wurtzite-type GaN with beryllium substituted on 4.17% and tin on 4.17% of the cation sites, no applied stress, one SQS realization with cell contents Ga₄₄Be₂Sn₂N₄₈ | DFT (r2SCAN) (remark: not checked against measurements) | static permittivity perpendicular to c (at fixed strain) 9.85 | static permittivity along c (at fixed strain) 10.91
wurtzite GaN doped with 8.33% Gd on the cation sites, (0001) film, in-plane biaxial strain +2%, a single quasi-random Ga₄₄Gd₄N₄₈ configuration | r2SCAN+rVV10 (remark: not checked against measurements) | static permittivity perpendicular to c (at fixed strain) 10.87 | static permittivity along c (at fixed strain) 12.07
wurtzite-type GaN with zinc substituted on 8.33% and titanium on 8.33% of the cation sites, (0001) film, in-plane biaxial strain 0%, a single quasi-random Ga₄₀Zn₄Ti₄N₄₈ configuration | r2SCAN+rVV10 (remark: not checked against measurements) | static permittivity perpendicular to c (at fixed strain) 10.43 | static permittivity along c (at fixed strain) 12.26
wurtzite Al0.67Sc0.33N with Y on 16.7% of the cation sites, (0001) film at -1% biaxial strain, one quasi-random Al24Sc16Y8N48 cell | DFT (r2SCAN) (remark: not checked against measurements) | static permittivity perpendicular to c (at fixed strain) 10.57 | static permittivity along c (at fixed strain) 14.70